Computed values

OFR2 gives the (11-20) surface of MgZn4S4Te (R3m) (5.9 Å film) an ionization energy of 5.64 eV.
PET-OMat-S (machine-learned potential) gives a neutral interstitial hydrogen atom in hafnium platinum antimonide Hf10PtSb5 (No. 5) (32-atom simulation cell, with respect to the elemental phases) an E_f of -0.68 eV.
HISS predicts that the (001) facet of potassium scandium titanium oxide KScTi2O6 (No. 15) (8.8 Å thick film) has a computed minimum direct energy gap of 5.812 eV.
HSE06 predicts that the (010) GaAl4P4As surface (No. 44) (9.7 Å thick film) has a computed minimum direct energy gap of 2.151 eV.
PBEsol gives the (11-20) facet of pilsenite (Bi4Te3) (No. 166) (4.5 Å thick film) (remark: doubtful) a work function Φ of 3.96 eV.
vdW-DF-C09 predicts that the (100) facet of rhodium nickel germanide Rh4Ni3Ge (No. 139) (9.5 Å thick film) has a work function Φ of 4.97 eV.
HSE06 predicts that the titanium niobium gallium carbide TiNbGaC (No. 187) has a density of states N(E) averaged over approximately E_F ± 0.4 eV of 0.237 states/eV per atom, a shear modulus (VRH average) of 124.4 GPa, a modulus of elasticity (Hill average) of 303.5 GPa, a single-crystal elastic constant C11 of 350.4 GPa, a single-crystal elastic constant C12 of 104.6 GPa and a single-crystal elastic constant C13 of 103.8 GPa.
WC predicts that Cu2ZnHg3B2Se8 (No. 5) (remark: doubtful: it includes the strain energy of another functional's geometry) has a ΔH_mix relative to CuHg2BSe4 (I-4) and CuZn2BSe4 (I-4) of -0.814 meV per atom.